When η-AuSn$_{4}$ [Ccce] ([100] axis strained by +3.6%, remaining dimensions unchanged) is calculated with DFT-LDA, the N(E) within ~0.2 eV of E$_{F}$ is 0.484 states/eV per atom.
When hexagonal La$_{3}$O (lanthanum oxide) [P6$_{3}$22] is calculated with HSE06 hybrid DFT, the N(E) within ~0.2 eV of E$_{F}$ is 0.979 states/eV per atom.